First-principles data

r²SCAN gives MgPd2Si [Cmcm] a spectral width of the hyperbolic region of 0.00 eV, a C* of 5, a L* of 80, a CIELAB a* of 1, a colour coordinate b* of 5 and a plasma energy (minimum over polarisation directions) of 4.35 eV. r²SCAN gives Nb4GeC2 [Cmcm, no. 63] a spectral width of the hyperbolic region of 0.00 eV, a C* of 5, a L* of 79, a CIELAB a* of 0.00, a colour coordinate b* of 5 and a plasma energy (minimum over polarisation directions) of 2.86 eV. r²SCAN gives Y5Si3H [P63/mcm] a spectral width of the hyperbolic region of 0.00 eV, a C* of 3, a L* of 72, a CIELAB a* of -1, a colour coordinate b* of -3 and a plasma energy (minimum over polarisation directions) of 1.81 eV. r²SCAN predicts that Sn4Fe [P4/mmm, no. 123] has a spectral width of the hyperbolic region of 0.00 eV, a C* of 1, a L* of 88, a CIELAB a* of 0.00, a colour coordinate b* of -1 and a plasma energy (minimum over polarisation directions) of 4.27 eV. r²SCAN predicts that In2PdMg2 [I4/mmm, no. 139] has a spectral width of the hyperbolic region of 0.00 eV, a C* of 3.9, a L* of 94, a CIELAB a* of -1, a colour coordinate b* of 4 and a plasma energy (minimum over polarisation directions) of 7.50 eV. r²SCAN gives CoTbSi3 [I4mm, no. 107] a spectral width of the hyperbolic region of 0.00 eV, a C* of 1, a L* of 79.5, a CIELAB a* of 1, a colour coordinate b* of 1 and a plasma energy (minimum over polarisation directions) of 3.52 eV. r²SCAN gives Ni6MgSc12 [Im-3, no. 204] a spectral width of the hyperbolic region of 0.00 eV, a C* of 3, a L* of 79, a CIELAB a* of -2, a colour coordinate b* of 2 and a plasma energy (minimum over polarisation directions) of 1.55 eV. r²SCAN gives RuPr3Ge2 [Pnma, no. 62] a spectral width of the hyperbolic region of 0.00 eV, a C* of 4, a L* of 76, a CIELAB a* of 1, a colour coordinate b* of 4 and a plasma energy (minimum over polarisation directions) of 1.02 eV.